formula	symmetry	system	measured	method	calculated energy band gap [eV]
VMoIrAu	Pmmm	-	-	HSEsol	0.00
Cd2ZnS2Te	I-4m2	-	-	DD-PBE0	1.50
tetragonal ordered AlP₀.₈As₀.₂	No. 119	-3.6% uniaxial strain along [100], other dimensions held	-	SCAN	1.48
Al2B2P3As	P3m1	+3% shear strain between [0001] and [11-20]	-	HISS	0.97
monoclinic ZnCd₃Se₃Te	No. 6	-2.4% biaxial strain in the (010) plane, other dimensions held	-	DFT-LDA	0.54
rhombohedral Sr₂AsCl	No. 166	+3% biaxial strain in the (0001) plane	-	WC	1.26
rhombohedral B₂AsSb	No. 160	-	-	GLLB-SC	1.05
tetragonal Pd₂Mo	No. 139	on the lattice of TaPd2	-	HSE06 hybrid DFT	0.00
trigonal Sc₂O₂S	No. 164	-4.5% uniaxial strain along [0001]	-	DFT (PBEsol)	2.24
rhombohedral GaPdLaSi	No. 160	-	-	DFT-LDA	0.00
NiAs-type CuSn	-	+3% shear strain between [0001] and [11-20]	-	HSE06 hybrid DFT	0.00
orthorhombic AgScSrTe₃	No. 63	-	-	HSE06 hybrid DFT	1.13
trigonal Sn₂NbSr₃O₉	No. 164	on the lattice of Ba3NbSn2O9	-	r2SCAN-L	0.00
trigonal K₂FrF₃	No. 164	-	-	DD-RSH-CAM	10.84
MnTe	Cmc21	-	MnTe (NiAs type, P63/mmc): band gap = 1.27 eV	PBE0-1/3	4.25
rhombohedral ordered Sn₀.₃Ge₀.₁Si₀.₆	No. 160	-	-	HSEsol	0.39